Computed values

DFT (PBEsol) gives monoclinic Ba3HfZr2As6 (C2/m) a computed band gap of 0.0 eV.
evGW@r2SCAN predicts that La2CdPtO6 (R-3) (-1.2% uniaxial strain along [1-100]) has a computed lowest direct band-gap energy E_dir of 4.125 eV.
BLYP gives ScPdLiAl (I-4m2) a cell volume per atom of 17 Å³/atom.
optPBE-vdW gives rhombohedral Mg4Pd3Zn (R-3m) a near-Fermi-level density of states (DOS, window half-width ≈ 0.2 eV) of 0.350 states/eV per atom.
DFT-LDA predicts that Ti5Cu3Pt2 (P3m1) (remark: doubtful: it includes the strain energy of another functional's geometry) has an E_form of -0.1 eV atom⁻¹.
DFT (PBEsol) predicts that tetragonal Ba2IrRhNb2F2 (P-4m2) has an E_form of -1.1 eV atom⁻¹.
r2SCAN meta-GGA predicts that trigonal InAl5As4Bi2 (P3m1) has a C33 of 120.4 GPa, a C44 of 22.14 GPa, a νH of 0.294, a longitudinal acoustic velocity (polycrystalline average) of 4.362 km s⁻¹, a S-wave velocity of the polycrystalline material of 2.355 km s⁻¹ and a θD^el of 262.4 K.
rev-vdW-DF2 gives MnN2O2 (P-3m1) a largest local spin magnetic moment μ_spin of 2.864 μB.